Within PBEsol+DMFT at 600 K, Sr3Fe3O8 (space group Cm) (double counting: following, kelvin: 600) is found to have a magnetic ions' share of the states at the poorer edge of that gap of 12 %.

TlCaCl3 (space group Pnma) was studied in a fit to the RPA's screening (on r2SCAN's bands), where its inverse range of the screening equals 1.23 Å⁻¹.

Within HSE06, Tl2BiInO4 (space group P2/c) is found to have a computed least direct gap of 1.00 eV.

VCrGeC (space group P6_3mc) (NSP calculation) was studied in r2SCAN, where its density equals 6.87 g/cm³, its cohesive energy equals 5.14 eV/atom and its states at Fermi level equals 0.81 per eV per atom.

Within r2SCAN+rVV10, Rb3TaTe4 (space group I-43m) is found to have a density of 4.73 g/cm³ and a cohesive energy of 3.54 eV/atom.

Ti2Ni2In (space group P4/mbm) was studied in r2SCAN, where its computed band gap equals 0.00 eV.

Tl2LuF5 (space group Cmcm) was studied in r2SCAN, where its volume equals 17.9 Å³ per atom.

Within r2SCAN, Lu2YFe3Al3 (space group R-3m) is found to have a largest atomic moment of 2.69 μB, a magnetisation of 0.31 T, a size of the spin polarisation at Fermi level of 14 % and a lead of parallel spins over the best other order of -17 meV per magnetic atom.

Within r2SCAN, SrCuScS3 (space group Cmcm) is found to have a density of 4.03 g/cm³, an energy above competing phases of -46 meV/atom and a cohesive energy of 4.96 eV/atom.

TbMgIn (space group P-62m) was studied in PBE, where its bulk modulus equals 54 GPa.

Within r2SCAN, Rb3TmO3 (space group C2/m) is found to have a formation energy of -2.14 eV per atom.

MnNi2 (space group Pnma) was studied in r2SCAN, where its density equals 8.23 g/cm³, its cohesive energy equals 4.35 eV/atom and its states at Fermi level equals 0.563 per eV per atom.

Within r2SCAN+rVV10, chalcopyrite LiInSe2 (space group I-42d) is found to have a volume of 25.8 Å³ per atom.

Within r2SCAN+rVV10, AgHgBr3 (space group Cc) is found to have a volume of 29.8 Å³ per atom.

Zr5S9Cl2 (space group C2/m) was studied in HSE06, where its computed least direct gap equals 1.46 eV.

Within r2SCAN, Pr2MoC2 (space group P4_2/mnm) is found to have a formation energy of -0.25 eV per atom.